Compound	Symmetry	Theory	Remark	top zone-centre optical mode [cm⁻¹]
InAlNSb	P3m1	PET-OMat-S (machine-learned potential)	without LO-TO splitting	642